r2SCAN+rVV10 run on RbVN2 in Pbca, #61 finished: E_f = -0.99 eV atom⁻¹
r2SCAN+rVV10 run on Ti2Co2Sb2H in P-42m, #111, spin-paired calculation finished: E_f = -0.45 eV atom⁻¹
r2SCAN+rVV10 run on GaGeO2(AsO4) in C2, #5 finished: E_f = -1.65 eV atom⁻¹
r2SCAN run on Mg2AgIn in P4/mmm, #123 finished: E_f = -0.16 eV atom⁻¹
r2SCAN+D4 run on Ge3TeSe2 in P3m1, #156 finished: E_f = -0.13 eV atom⁻¹
r2SCAN run on CsTa18Nb4S4 in P4/mmm, #123 finished: E_f = -0.34 eV atom⁻¹
r2SCAN run on Sr21Eu2O24 in P2/m, #10 finished: E_f = -2.98 eV atom⁻¹
r2SCAN run on NaMgSF in Pnma, #62 finished: E_f = -2.27 eV atom⁻¹
r2SCAN run on Hf2Si3S in Cmcm, #63 finished: E_f = -0.90 eV atom⁻¹
r2SCAN run on RbKW2O6 in Fm-3m finished: E_f = -2.27 eV atom⁻¹
r2SCAN run on ZnCoS2 in I-42d, #122 finished: E_f = -0.73 eV atom⁻¹
r2SCAN run on La3Th2Ti2N8 in C2/m finished: E_f = -1.74 eV atom⁻¹
r2SCAN+rVV10 run on Hg2Zn2Se3S in C2, #5 finished: E_f = -0.54 eV atom⁻¹
r2SCAN run on ReCoOs2 in Cmcm, #63 finished: E_f = 0.00 eV atom⁻¹
r2SCAN+rVV10 run on ScInSe3 in Cmc21, #36 finished: E_f = -1.29 eV atom⁻¹
r2SCAN run on CsB4O6 in P-3 finished: E_f = -2.42 eV atom⁻¹